Simulation summary

At the HSE06 level, B on C's site next to B on Si's site in 4H-SiC [P63mc] (4H polytype, charge -1, spin 1/2, on the hexagonal site of Si and the quasi-cubic site of C, about Cs symmetry, nucleus: B with 3 Si at 1.93 to 1.94 Å and 1 B at 2.05 Å, part of the defect and with the most spin) shows a ¹¹B quadrupolar coupling constant C_Q of 2.45 MHz, a quadrupolar asymmetry parameter η_Q of 0.03, a spin-up minus spin-down electron count in the atom's Voronoi cell of 0.371 electrons, a local s-channel spin population (PAW-sphere projection) of 0.019 electrons and a net p-electron spin within the atom's projector augmented-wave sphere of 0.198 electrons.
At the PBEsol level, the tantalum molybdenum nitride TaMoN [P4/nmm] (r2SCAN structure) (remark: the lattice has imaginary phonons at 295 K in one or more functionals) shows a ballistic conductance per unit area across the (001) plane of 0.215 ×10¹⁵ S/m², a ballistic conductance per unit area across the (100) plane of 0.748 ×10¹⁵ S/m², a ballistic conductance per unit area across the (110) plane of 0.654 ×10¹⁵ S/m², a ballistic conductance per unit area across the (101) plane of 0.699 ×10¹⁵ S/m² and a ballistic conductance per unit area across the (111) plane of 0.637 ×10¹⁵ S/m².
According to HSE06-D3(BJ)//r2SCAN+rVV10, a full inhibitor layer of 3-hexyne (bound by hexyne + H* → C6H11*) on a-TiO₂ with an OH site density of 4.1 sites/nm² (1.46 nm² cell, 2.7 molecules per nm²) (remark: r2SCAN+rVV10 missed its lab check on layers' densities and losses; one patch of a glass that a learned potential made; sensitive to the site) has a mean ΔE_rxn per molecule of -1.84 eV and a reaction energy for reinstating the most weakly bound molecule in the layer of -1.58 eV.
According to RPBE//rev-vdW-DF2, the reaction RuCp2* + O* → Ru(Cp)* + cyclo[CH(O)CHCHCHCH]* on Ru(0001) (remark: this method puts whole depositions too far uphill) has a ΔE_rxn (species adsorbed separately) of -0.46 eV.
According to scalar-relativistic r2SCAN, a single gas-phase pair of neutral Co and Cu atoms (lowest electronic state found, spin-unrestricted) has an expectation value of S² at a separation of 2 Å of 2.04.
According to PBEsol, vanadium at the Zn position in zinc indium gallium oxide ZnInGaO₄ [R3m] (ordered model, charge +3) (remark: its small supercell probably lowers the symmetry) has a distance between V and its 3 nearest O neighbours of 1.75 Å, a V–O bond-stretching force constant (3 nearest O neighbours) of 20.7 eV/Å², a V–O distance (4th nearest O atom) of 1.77 Å, a bond-stretching force constant k between V and its 4th closest O atom of 16.1 eV/Å², a V–O distance (5th nearest O atom) of 2.39 Å and a bond-stretching force constant k between V and its 5th closest O atom of -2.3 eV/Å².
At the r2SCAN level, Fe_Hf at the (0001) I2 stacking fault in Hf [P6₃/mmc] (remark: not checked against measurements) shows a segregation energy at the site closest to the fault plane (negative = bound) of -0.182 eV.
At the PW6B95-D3(BJ)//ωB97X-D3(BJ) level, the gas-phase reaction Si(CH3)3(OCH3) + cyclo[OSiH2OSiH2OSiH2] → Si(CH3)3(OSiH2OSiH2OSiH2OCH3) (second reactant: a molecular model of a siloxane ring of three Si; surface modeled: silica) (remark: not checked against measurements) shows a reaction enthalpy ΔH_r (298 K) of -44.5 kJ/mol.
At the PBEsol level, a single Mo adatom on one layer of pseudomorphic Mo on W(110) (remark: not checked against measurements; the added element's arrangement is assumed) shows a lowest hopping diffusion barrier of 0.633 eV.
At the harmonic transition-state theory on optB88-vdW//rev-vdW-DF2 level, the H-elimination step cyclo[C(CH)CHCHCHCH]* → cyclo[C(C)CHCHCHCH]* + H* on an Rh(211) slab (remark: the same calculation in rev-vdW-DF2 missed its lab check on barriers) shows a log10 of the forward rate constant in s⁻¹ at 200 °C of 11.3, a log10 of the forward rate constant in s⁻¹ at 300 °C of 11.6, a log10 of the forward rate constant in s⁻¹ at 400 °C of 11.8 and a log10(k_rev/s⁻¹) at 300 °C, per site at unit coverages of 7.4.
At the transition-state theory on PBEsol with r2SCAN+rVV10's prefactor level, a homoepitaxial Cu adatom at a close-packed step of Cu(100), Ge solute atoms sitting in every other site of the step edge (remark: the same calculation in r2SCAN+rVV10 missed its lab check on barriers; the added element's arrangement is assumed) shows a rate constant k(25 °C) per path for terrace hops of 61 s⁻¹, a rate constant k(100 °C) per path for terrace hops of 8900 s⁻¹, a rate constant k(250 °C) per path for terrace hops of 2.6e+06 s⁻¹ and a rate constant k(400 °C) per path for terrace hops of 6.2e+07 s⁻¹.
At the r2SCAN level, P solute at the CSL-matched Mo(110)‖Ru(0001) interface (substituting on the most open Mo site, one solute atom per 1.05 nm², matched at 15:16 surface cells, rotated by 24.7°, Ru strained by 3% and 0.9%) (remark: not checked against measurements; an idealized interface, with no sites tried inside the Ru) shows an energy of the segregated solute minus that of the solute on a substitutional site in bulk Mo of -1.08 eV.